DFT results

Within rev-vdW-DF2, the band of the bend of CH bonded to two C (mixed with the skeletal bend at C bonded to two C and Si; the 8th highest in wavenumber of 9 such; one mode per cell) at the reacting site after the step Si-H* + SiPh(OMe)3 → Si-SiPh(OMe)2* + MeOH on H-passivated Si(100)-2×1 surface made up of H–Si–Si–H dimers (cell covering 1.2 square nanometres) (remark: not checked against measurements; the product may have lower forms) is found to have a surface-normal component of the infrared intensity per cell of 1.0 km/mol.
Tc at the Sn position in rutile SnO<sub>2</sub> (P4<sub>2</sub>/mnm) (charge +2, spin 1/2, about D2h symmetry, nucleus: O with 3 Sn at 2.04 to 2.10 Å, 3.78 Å from the atom with the most spin, mean of 4 alike) was studied in DD-PBE0 on HSE06 geometries, where its ¹⁷O isotropic hyperfine coupling constant equals -6.54 MHz, its A<sub>dip</sub>(¹⁷O) (A∥ = A<sub>iso</sub> + 2A_dip) equals -1.87 MHz, its ¹⁷O quadrupole coupling constant equals 6.87 MHz and its Voronoi atomic spin population ρ equals 0.010 electrons.
Within r2SCAN+rVV10//rev-vdW-DF2, the reaction Zr(C2H4)Cl3* → ZrCl3* + C2H4* on Al-terminated D023-ZrAl3(110) (remark: the same calculation in rev-vdW-DF2 missed its lab check) is found to have a forward barrier E<sub>a</sub>,fwd, referenced to the adsorbed reactant of 1.24 eV.
the reaction chd* → cyclo[CH<sub>2</sub>CHCHCHCHCH]* + H* on Ir(111) precovered with 2.9 PF<sub>3</sub> per nm² (1.03 nm² cell, chd: 1,3-cyclohexadiene) was studied in r2SCAN+rVV10//rev-vdW-DF2 (remark: the same calculation in rev-vdW-DF2 missed its lab check on clean surfaces' barriers; any barrier to entering the layer is left out), where its energy of the activated complex relative to the reactant in the gas phase equals -2.18 eV.
Within r2SCAN meta-GGA, a Zn atom (bonded to 4 O; 2.46 Å from the defect) at interstitial H (charge +1; as a hydroxyl; nearest metals Zn at 2.5 Å, Ga at 2.5 Å, Zn at 2.5 Å, Zn at 2.6 Å and Zn at 2.7 Å) in amorphous gallium-zinc oxide (1:5 Ga:Zn) (remark: such values missed their lab check; a learned potential made the glass) is found to have a C_Q (e²qQ/h) of ⁶⁷Zn of 24.7 MHz and a η<sub>Q</sub> of 0.77.
Si at the La position complexed with an O-site vacancy in A-type La<sub>2</sub>O<sub>3</sub> (+2 charge state, O site with coordination number 6, point group C1, pseudo-Cs) was studied in PBEsol at r2SCAN's lattice, where its average Si–O bond length over 4 bonds to the defect Si equals 1.670 Å.
Within RPBE on rescaled r2SCAN geometries, S migration by the interstitial mechanism in WSi2 (I4/mmm) (remark: not checked against measurements) is found to have a classical energy barrier to three-dimensional migration (no ZPE) of 1.96 eV and an energy barrier to diffusion in 3D with zero-point vibrational energy from r2SCAN of 1.91 eV.
Within HSE06 hybrid DFT, Re at the Ga position in β-Ga<sub>2</sub>O<sub>3</sub> (Ga site, CN = 6 (O), d<sub>avg</sub> = 2.00 Å, M = 2 μB (q = +2), 3 μB (q = +1)) (remark: such values missed their lab check) is found to have a Franck–Condon relaxation energy in charge state +2 after a vertical transition from charge state +1 of 0.97 eV, a Huang–Rhys factor in charge state +2, starting from the geometry of charge state +1 of 18, an effective phonon energy at charge +2, +2/+1 configuration coordinate of 47 meV, a Franck–Condon relaxation energy in charge state +1 after a vertical transition from charge state +2 of 1.02 eV, a Huang–Rhys factor in charge state +1, starting from the geometry of charge state +2 of 19 and an effective phonon energy at charge +1, +2/+1 configuration coordinate of 47 meV.
Within ωB97X-D3(BJ), the transition state for conversion of W(OH)2Br3 and H2O into W(OH)3Br2 and HBr by homogeneous vapor-phase protonolysis (reaction path with 2S+1 = 2) is found to have a magnitude of the imaginary wavenumber of 649 1/cm, a net Hirshfeld charge on the first reactant moiety of -0.03 e and an integrated spin density on the atoms of reactant 1 of 0.96.
One impact of a neutral 25 eV Ar atom on pristine (100) facet of MgO (incident along the normal, on a line that passes 1.09 Å from O at the top and 1.11 Å from Mg at the top, slab at 0 K, at the moment of the greatest force on the projectile) was studied in RPBE on r2SCAN geometries (remark: not checked against measurements; one trajectory, not a mean), where its potential energy change ΔE<sub>pot</sub> from the resting slab and far-off projectile equals 12.13 eV.
an P atom dissolved interstitially in amorphous Ru<sub>80</sub>P<sub>20</sub> (starting positions at the largest voids, after relaxation, mean over sites) was studied in PBEsol on r2SCAN geometries (remark: not checked against measurements; a learned potential made the glass; some hops don't start from their lowest state; other atoms move most in some hops), where its E<sub>sol</sub> at the TS of the minimum-barrier hop (vs. bulk P) equals -0.13 eV.
An O atom (bonded to 3 Ga at 1.87 to 1.96 Å) in amorphous gallium-zinc oxide (2:1 Ga:Zn) (defect-free, melt-quenched sample 4) was studied in r2SCAN meta-GGA (remark: such values missed their lab check; a learned potential made the glass), where its C_Q (e²qQ/h) of ¹⁷O equals 5.25 MHz and its η<sub>Q</sub> equals 0.14.
Within ωB97M-V//PBE0-D3(BJ), the gas-phase reaction ReCp(C2Me2)(CO)2 → ReCp(C2Me2)(CO) + CO (C2Me2: 2-butyne) (remark: not checked against measurements) is found to have a Gibbs energy change on reaction at 700 K and 1 bar of 12 kJ mol⁻¹.
layered hexagonal phase of AlN containing calcium at 8.33% and titanium at 8.33% of the cation sites, constrained to stay flat (epitaxially strained to the (0001) plane of the wurtzite phase at 0% biaxial strain, single Al<sub>40</sub>Ca<sub>4</sub>Ti<sub>4</sub>N<sub>48</sub> SQS) was studied in r2SCAN+rVV10, where its CN_eff(N) equals 3.4 and its average length of bonds to N equals 1.852 Å.
Within r2SCAN+rVV10, one Mg atom on free-standing monolayer 1T-HfSe2 with two Se vacancies, one in each face and as close as they can be (at the transition state for passing through) is found to have an atom–sheet distance, measured from the sheet's mid-plane of 0.00 Å, a Bader partial charge of magnesium of 1.21 e, a shortest Mg-Hf distance of 2.77 Å and a sheet distortion energy (E<sub>dist</sub>) of 0.48 eV.
Within r2SCAN meta-GGA, an O vacancy near the interface of orthorhombic Hf0.5Zr0.5O2(100) on amorphous SiO2 (0.6 Å into the amorphous SiO2 from interface 1, total charge +2, reaction: H in the O vacancy + H on a nearby anion → the vacancy + H2) (remark: one path at one site in one model; the climb out of an intermediate well exceeds this barrier; more than one step, with one saddle converged; the products have a lower arrangement; not checked against measurements) is found to have a reverse barrier of 0.59 eV.
B on Al's site next to Zr on Al's site in wurtzite AlN (P63mc) (charge 0, spin 1/2, about C1 symmetry, nucleus: Zr with 5 N at 2.08 to 2.77 Å, part of the defect and with the most spin) was studied in r2SCAN on HSE06 geometries, where its Voronoi atomic spin population ρ equals 0.543 electrons.
An O atom (bonded to 4 Zn; 3.59 Å from the defect) at interstitial H (charge +1; as a hydroxyl; nearest metals Zn at 2.5 Å, Ga at 2.5 Å, Zn at 2.6 Å, Zn at 2.9 Å and Zn at 3.1 Å) in amorphous Ga-Zn oxide (Ga:Zn = 1:2) was studied in LAK on r2SCAN geometries (remark: such values missed their lab check; a learned potential made the glass; the sign means little, as η is near 1), where its C_Q (e²qQ/h) of ¹⁷O equals -1.32 MHz.
An In atom (bonded to 6 O; 2.73 Å from the defect) (the lower in coupling of 2 such) at interstitial H (charge -1; as a hydroxyl; nearest metals In at 2.6 Å, In at 2.7 Å, In at 2.7 Å, In at 2.7 Å and In at 2.9 Å) in In<sub>2</sub>O<sub>3</sub> in the amorphous state was studied in r2SCAN meta-GGA (remark: such values missed their lab check, which had only other elements; a learned potential made the glass; it may ionize in a larger cell; metals trap two of the electrons, and in HSE06 such forms are almost never as stable as charge +1), where its ¹¹⁵In NQCC (C_Q) equals 132 MHz and its η<sub>Q</sub> equals 0.73.
Within r2SCAN ΔSCF on r2SCAN+rVV10 geometries, an O atom (bonded to C, and to Mo of the surface; one of 2 alike) of intact adsorbed dicobalt hexacarbonyl tert-butylacetylene on pristine molybdenum (110) substrate (adsorbate coverage of 0.65 per nm²) (remark: its lab check passed, but had no case like this; partly dissociated, with a bond stretched by over 18%) is found to have an O 1s core-level binding energy (CLBE, Fermi-level reference, aligned to one measured peak) of 530.71 eV.
C on O's site with added H near the interface of amorphous HfO2 on amorphous InGa3Zn2O8 (0.1 Å into the amorphous HfO2 from interface 1) was studied in r2SCAN meta-GGA (remark: one site in one model; includes a wider rearrangement of the stack; the passivant doesn't stay bonded at the defect; not checked against measurements), where its E<sub>b</sub> (positive if bound) vs. interstitial H 4.9 Å into amorphous InGa<sub>3</sub>Zn<sub>2</sub>O<sub>8</sub>, E<sub>F</sub> at the valence band maximum of amorphous InGa<sub>3</sub>Zn<sub>2</sub>O<sub>8</sub> equals -0.79 eV, its H dissociation energy to interstitial H 4.9 Å into a-InGa<sub>3</sub>Zn<sub>2</sub>O<sub>8</sub>, E<sub>F</sub> at mid-gap of a-InGa<sub>3</sub>Zn<sub>2</sub>O<sub>8</sub> equals -0.79 eV and its binding energy versus interstitial H 4.9 Å into amorphous InGa<sub>3</sub>Zn<sub>2</sub>O<sub>8</sub>, positive if bound, n-type limit with E<sub>F</sub> at the a-InGa<sub>3</sub>Zn<sub>2</sub>O<sub>8</sub> CBM equals -0.79 eV.
Within harmonic transition-state theory on r2SCAN+rVV10//rev-vdW-DF2, the reaction Ta(CH<sub>3</sub>)<sub>3</sub>Cl<sub>2</sub>* + H* -> Ta(CH<sub>3</sub>)<sub>3</sub>Cl* + HCl* on silicon-terminated TaSi<sub>2</sub>(10-12) precovered with 13.8 H/nm² (1.53 nm² of surface per periodic cell) (remark: the same calculation in rev-vdW-DF2 missed its lab check on clean surfaces' barriers; the surface itself rearranges; the layer rearranges into a higher form than its reference, and a lower one may exist; may be too fast, as any rise to the separated fragments isn't counted) is found to have a common logarithm of the rate constant of the forward reaction in s⁻¹ per site, at 200 °C and unit coverages of -9.4, a common logarithm of the rate constant of the forward reaction in s⁻¹ per site, at 300 °C and unit coverages of -5.4 and a common logarithm of the rate constant of the forward reaction in s⁻¹ per site, at 400 °C and unit coverages of -2.6.
Within PBEsol ΔSCF on HSE06 geometries, an O atom (bonded to 3 Al at 1.76 to 1.87 Å; 3.2 Å from the defect's centre; 5.0 Å into the amorphous Al2O3 from the interface) at an O vacancy (charge 0; 2.8 Å into the amorphous Al2O3 from the interface) in a stack of Al2O3 on As-terminated In0.5Ga0.5As(001) (remark: atoms' shifts narrowly missed their lab check; one small model of the interface; the alloy is an ordered stand-in) is found to have a final-state relaxation contribution to the O 1s BE shift vs. the same atom with no defect of -0.14 eV.
the reaction Si3H8* → SiH3SiH2SiH2* + H* on Si-terminated tetragonal MoSi2(112) precovered with 1.8 C6H6 per nm² (1.65 nm² cell) was studied in harmonic transition-state theory on RPBE//rev-vdW-DF2 (remark: the reactant is unbound in this method, so this means little), where its base-10 logarithm of the forward reaction rate constant in s⁻¹ at 200 °C equals 4.9, its base-10 logarithm of the forward reaction rate constant in s⁻¹ at 300 °C equals 6.1 and its base-10 logarithm of the forward reaction rate constant in s⁻¹ at 400 °C equals 6.9.
Within HSE06 on r2SCAN geometries, an O atom (bonded to 3 In and 1 Zn; 3.97 Å from the defect) at interstitial H (charge -1; as H on metal; nearest metals Zn at 1.6 Å, Zn at 1.7 Å, In at 3.1 Å, In at 3.4 Å and Zn at 3.4 Å) in a-InGaZnO (In:Ga:Zn = 5:1:6) (remark: such values missed their lab check; a learned potential made the glass; usually not the lowest form at this charge; includes a lasting rearrangement of the glass) is found to have a C_Q (e²qQ/h) of ¹⁷O of 3.76 MHz.
Within r2SCAN+rVV10, one He atom in Na<sub>2</sub>Si<sub>2</sub>O<sub>5</sub> in the amorphous state (static geometry at the minimum-energy site of one simulation cell, centre 2.51 Å from the closest atom of the guest-free glass, closest contact He···Na = 2.54 Å) (remark: a learned potential made the glass) is found to have an atoms-in-molecules (AIM) charge on helium of -0.01 e, a maximum atomic displacement of the glass of 0.05 Å and a glass strain energy of 0.00 eV.
Within r2SCAN+rVV10//rev-vdW-DF2, the reaction Pt(cyclo[CH2CH2CHCHCH2CHCHCH])* → Pt* + cyclo[CH2CH2CHCHCH2CHCHCH]* on Pt(111) (remark: the same calculation in rev-vdW-DF2 missed its lab check; the saddle has no imaginary mode on a rigid slab; the barrier may be too low, as DFT didn't follow the whole path; the barrier may be far too high, as the path may not begin at the reactant's lowest pose; DFT didn't follow the whole path) is found to have a forward barrier E<sub>a</sub>,fwd, referenced to the adsorbed reactant of 1.27 eV.
Within HISS + transition-state theory with r2SCAN prefactors, H_O (one H on an O site) in amorphous Al-Sn-Zn oxide with Al:Sn:Zn = 1:2:4 (mean of the values at the individual sites) (remark: a learned potential made the glass; not checked against measurements) is found to have a log₁₀ Γ (Γ in s⁻¹), minimum-barrier H hop between metal sites, charge +1, T = 100 °C of -8.8, a log₁₀ Γ (Γ in s⁻¹), minimum-barrier H hop between metal sites, charge +1, T = 250 °C of -2.6 and a log₁₀ Γ (Γ in s⁻¹), minimum-barrier H hop between metal sites, charge +1, T = 400 °C of 0.9.
the second transition state in the aqueous cleavage of the Si-O bond of Si(CH3)2(OH)-OSiH3 (a cluster model of a low-k organosilicate) by H2F3⁻ (3 further explicit waters, etchant at 1 mol/L, associative path; at this point: Si-O breaks and H transfer) was studied in B3LYP-D4/C-PCM, where its length of the Si–O bond to the leaving group equals 1.932 Å and its magnitude of the imaginary wavenumber equals 545 1/cm.
An N atom (bonded to 2 C and Zr; one of 2 alike) of intact adsorbed Zr(NMe2)4 on pristine aluminum (111) substrate (adsorbate coverage of 0.91 per nm²) was studied in PBEsol ΔSCF on r2SCAN+rVV10 geometries (remark: not checked against measurements; the hole is probably overscreened in this small cell; a charge-transfer final state, so the main line may lie higher), where its N 1s XPS chemical shift vs. N bonded to 2 C and Zr in gas-phase Zr[N(CH3)2]4 (adsorbate-free surface work function added) equals -0.30 eV.
Within optB88-vdW//rev-vdW-DF2, CH<sub>3</sub>CH<sub>2</sub>CH<sub>2</sub>CH<sub>2</sub>(a) → CH<sub>3</sub>CH<sub>2</sub>CH<sub>2</sub>CH(a) + H(a) on the Al-terminated (10-11) face of Ni<sub>2</sub>Al<sub>3</sub> (remark: the same calculation in rev-vdW-DF2 missed its lab check) is found to have a forward barrier E<sub>a</sub>,fwd, referenced to the adsorbed reactant of 1.45 eV.
SiCl<sub>3</sub> on Mo<sub>3</sub>Si(110) with Si termination and an F precoverage of 14.8 per nm² (1.35 nm² of surface per periodic cell) was studied in RPBE//rev-vdW-DF2 (remark: the same calculation in rev-vdW-DF2 missed its lab check on clean surfaces; the surface itself rearranges; the layer rearranges into a higher form than its reference, and a lower one may exist; the layer has a lower arrangement that the search missed; may include a further rebuilding of the surface), where its formation energy (gas-phase references: HCl, SiH<sub>4</sub>, H<sub>2</sub>) equals -0.62 eV and its change in adsorption energy relative to the clean surface (positive = weaker binding) equals 1.94 eV.